rhombohedral ZnMn4S8 (space group R-3m, No. 166); DFT (r2SCAN); shortest Mn–S distance 2.36 angstrom; shortest Zn–S distance 2.46 angstrom
Rb2Li2PaTe4 (space group C2/m); r2SCAN+rVV10; shortest Li–Te distance 2.75 angstrom; shortest Pa–Te distance 3.09 angstrom; shortest Rb–Te distance 3.69 angstrom
tetragonal PbMgSnBr6 (space group P4_2nm, No. 102); r2SCAN+rVV10; shortest Mg–Br distance 2.68 angstrom; shortest Sn–Br distance 2.94 angstrom; shortest Pb–Br distance 3.00 angstrom
orthorhombic Cu2OF2 (space group Fddd, No. 70); DFT (r2SCAN); shortest Cu–O distance 1.89 angstrom; shortest Cu–F distance 1.93 angstrom
RbSrRuO3 (space group C2/m); DFT (r2SCAN); shortest Ru–O distance 1.93 angstrom; shortest Sr–O distance 2.49 angstrom; shortest Rb–O distance 2.84 angstrom
orthorhombic VFe2Pd6 (space group Fmmm, No. 69); DFT (r2SCAN); shortest Fe–Pd distance 2.62 angstrom; shortest V–Pd distance 2.64 angstrom
monoclinic Y2IrCu2 (space group C2/m, No. 12); DFT (r2SCAN); minimum Cu–Cu interatomic distance 2.48 angstrom; shortest Ir–Cu distance 2.53 angstrom; shortest Y–Ir distance 2.89 angstrom
monoclinic KSeH (space group P2_1/m, No. 11); r2SCAN+rVV10; shortest H–Se distance 1.47 angstrom; shortest K–Se distance 3.34 angstrom
tetragonal TaNi4Zn3 (space group P4/mmm, No. 123); DFT (r2SCAN); shortest Ni–Zn distance 2.47 angstrom; shortest Ta–Ni distance 2.67 angstrom
U3NiRu2Al3 (space group P-62m); DFT (r2SCAN); shortest Ni–Al distance 2.54 angstrom; shortest Ru–Al distance 2.72 angstrom; shortest U–Ru distance 2.86 angstrom
tetragonal LaAg2GeSi (space group I4mm, No. 107); DFT (r2SCAN); shortest Ge–Si distance 2.40 angstrom; shortest Ag–Si distance 2.59 angstrom; shortest La–Ge distance 3.27 angstrom
orthorhombic Co5Pt (space group Amm2, No. 38); DFT (r2SCAN); minimum Co–Co interatomic distance 2.42 angstrom; shortest Co–Pt distance 2.55 angstrom
monoclinic ZrNbSe4 (space group P2/m, No. 10); r2SCAN+rVV10; shortest Nb–Se distance 2.61 angstrom; shortest Zr–Se distance 2.67 angstrom
Mn2I5Cl (space group Pm); r2SCAN+U+rVV10; shortest Mn–Cl distance 2.44 angstrom; shortest Mn–I distance 2.85 angstrom
monoclinic WFe2Ni6 (space group C2/m, No. 12); DFT (r2SCAN); shortest Fe–Ni distance 2.46 angstrom; minimum Ni–Ni interatomic distance 2.49 angstrom; shortest W–Ni distance 2.52 angstrom
orthorhombic Li2SiSeS2 (space group Cmc2_1, No. 36); DFT (r2SCAN); shortest Si–S distance 2.08 angstrom; shortest Si–Se distance 2.33 angstrom; shortest Li–S distance 2.42 angstrom
monoclinic SrSe2 (space group C2/c, No. 15); r2SCAN+rVV10; minimum Se–Se interatomic distance 2.43 angstrom; shortest Sr–Se distance 3.12 angstrom
Ti2WSn (space group P4/mmm); DFT (r2SCAN); shortest Ti–Sn distance 2.82 angstrom; shortest Ti–W distance 2.82 angstrom
orthorhombic hafnium disilicide (space group Fddd, No. 70); DFT (r2SCAN); minimum Si–Si interatomic distance 2.60 angstrom; shortest Hf–Si distance 2.68 angstrom
orthorhombic KBC4O8 (space group Cmcm, No. 63); DFT (r2SCAN); shortest C–O distance 1.20 angstrom; shortest B–O distance 1.47 angstrom; shortest K–O distance 2.75 angstrom
Sc2Co2Ga (space group Immm); DFT (r2SCAN); minimum Co–Co interatomic distance 2.24 angstrom; shortest Co–Ga distance 2.48 angstrom; shortest Sc–Co distance 2.65 angstrom
monoclinic Ti3Pd4In2 (space group C2/m, No. 12); DFT (r2SCAN); shortest Ti–Pd distance 2.71 angstrom; shortest Pd–In distance 2.73 angstrom
RbCeCu2P2 (space group P-3m1); DFT (r2SCAN); shortest Cu–P distance 2.35 angstrom; shortest Ce–P distance 3.01 angstrom; shortest Rb–Cu distance 3.52 angstrom
triclinic C15H13N3 (space group P-1, No. 2); r2SCAN+rVV10; shortest C–H distance 1.08 angstrom; shortest C–N distance 1.32 angstrom
Ca8Rh2Au (space group Cm); DFT (r2SCAN); shortest Ca–Rh distance 2.86 angstrom; shortest Ca–Au distance 3.08 angstrom
tetragonal Sc5MgCu4 (space group P4/mmm, No. 123); DFT (r2SCAN); shortest Sc–Cu distance 2.76 angstrom; minimum Mg–Mg interatomic distance 3.24 angstrom
Y3RuBr3 (space group P21/m); r2SCAN+rVV10; shortest Y–Ru distance 2.67 angstrom; shortest Y–Br distance 2.89 angstrom
In6I3BrCl2 (space group C2/m); r2SCAN+rVV10; shortest In–Cl distance 2.85 angstrom; shortest In–Br distance 2.98 angstrom; shortest In–I distance 3.17 angstrom
tetragonal GdTl (space group P4/mmm, No. 123); DFT (r2SCAN); shortest Gd–Tl distance 3.34 angstrom
tetragonal Ce4O4I3Cl (space group P4mm, No. 99); r2SCAN+rVV10; shortest Ce–O distance 2.35 angstrom; shortest Ce–Cl distance 3.17 angstrom; shortest Ce–I distance 3.42 angstrom
orthorhombic FrNaHgSe2 (space group Cmme, No. 67); r2SCAN+rVV10; shortest Hg–Se distance 2.45 angstrom; shortest Na–Se distance 2.89 angstrom; shortest Fr–Se distance 3.83 angstrom
trigonal TlNpSnCl6 (space group P-31c, No. 163); r2SCAN+U; shortest Np–Cl distance 2.77 angstrom; shortest Sn–Cl distance 2.84 angstrom; shortest Tl–Cl distance 3.23 angstrom